Task: estimate the EAM (force field) result for the (101) surface of L10 PdPt (space group P4/mmm) (11.2 Å film).
Answer: surface energy 1.90 J/m²

Q: What does PBE give for the (11-20) surface of wurtzite InN (space group P63mc) (7.1 Å film) (remark: doubtful: it includes the strain energy of another functional's geometry)?
A: The surface energy is 1.30 J/m².

Task: estimate the PBE+rVV10L result for the (010) surface of Pb5SnSe6 (space group C2/m) (6.4 Å film) (remark: doubtful: it includes the strain energy of another functional's geometry).
Answer: surface energy 0.61 J/m²

Task: estimate the PBE result for wolframite-type magnesium tungsten oxide(001) surface (space group P2/c) (5.0 Å film).
Answer: surface energy 0.72 J/m²

Q: What does r2SCAN+D3(BJ) give for Ga3PAsSb(010) surface (space group Cm) (4.1 Å film) (remark: doubtful: it includes the strain energy of another functional's geometry)?
A: The surface energy is 0.64 J/m².

Q: What does PBEsol give for the (001) surface of WTiO4 (space group P21/c) (9.8 Å film)?
A: The surface energy is 0.96 J/m².

Q: What does PET-OMat-S (machine-learned potential) give for RuPt(11-20) surface (space group P-6m2) (8.2 Å film)?
A: The surface energy is 2.33 J/m².

Task: estimate the PBE+D3(BJ) result for Al4P3As(11-20) surface (space group R3m) (3.9 Å film) (remark: doubtful: it includes the strain energy of another functional's geometry).
Answer: surface energy 0.89 J/m²

Q: What does r2SCAN give for the (001) surface of α-PbO2-type SnO2 (space group Pbcn) (5.3 Å film)?
A: The surface energy is 1.58 J/m².

Task: estimate the MACE-MPA-0 (machine-learned potential) result for lithium tantalate(010) surface (space group Cmcm) (7.5 Å film).
Answer: surface energy 2.67 J/m²

Q: What does PBEsol give for the (0001) surface of ScAu3 (space group P63/mmc) (4.8 Å film) (remark: doubtful: it includes the strain energy of another functional's geometry)?
A: The surface energy is 1.21 J/m².

Task: estimate the r2SCAN result for B2 nickel monoaluminide(110) surface (8.2 Å film) (remark: doubtful: it includes the strain energy of another functional's geometry).
Answer: surface energy 1.80 J/m²

Task: estimate the PW91 result for Al2BAs3(11-20) surface (space group P3m1) (5.8 Å film) (remark: doubtful: it includes the strain energy of another functional's geometry).
Answer: surface energy 0.58 J/m²

Q: What does PBEsol give for C40 niobium disilicide(0001) surface (11.0 Å film)?
A: The surface energy is 2.53 J/m².

Task: estimate the LDA result for the (110) surface of Ni3Sn4 (space group C2/m) (3.9 Å film) (remark: doubtful: it includes the strain energy of another functional's geometry).
Answer: surface energy 1.34 J/m²

Task: estimate the rSCAN result for the (11-20) surface of HgZnSSe (space group P3m1) (4.0 Å film) (remark: doubtful: it includes the strain energy of another functional's geometry).
Answer: surface energy 0.19 J/m²

Task: estimate the PBE result for SrCaTi2O6(100) surface (space group I-42m) (8.1 Å film) (remark: doubtful: it includes the strain energy of another functional's geometry).
Answer: surface energy 0.94 J/m²

Task: estimate the PBEsol result for InGa2As3(010) surface (space group Imm2) (6.2 Å film) (remark: doubtful: it includes the strain energy of another functional's geometry).
Answer: surface energy 0.71 J/m²

Task: estimate the r2SCAN result for NiCu5(100) surface (space group C2/m) (6.1 Å film).
Answer: surface energy 1.65 J/m²

Task: estimate the RPBE result for the (10-10) surface of HfNi2Sb (space group P63/mmc) (3.7 Å film) (remark: doubtful: it includes the strain energy of another functional's geometry).
Answer: surface energy 2.19 J/m²

Task: estimate the PBEsol result for alpha-quartz silicon dioxide(0001) surface (space group P3221) (5.5 Å film).
Answer: surface energy 2.37 J/m²
As measured, SiO2 (quartz, P3121) has a mean surface energy of 0.78 J/m² (powder).

Q: What does PET-OMat-S (machine-learned potential) give for the (010) surface of W2MoGe2Si4 (space group C2/m) (4.6 Å film)?
A: The surface energy is 1.77 J/m².

Task: estimate the PBEsol result for GeSiO4(001) surface (space group P21/c) (9.4 Å film) (remark: doubtful: it includes the strain energy of another functional's geometry).
Answer: surface energy 1.80 J/m²

Q: What does PBEsol give for Cu5Zn(10-10) surface (space group P-3m1) (4.4 Å film)?
A: The surface energy is 1.60 J/m².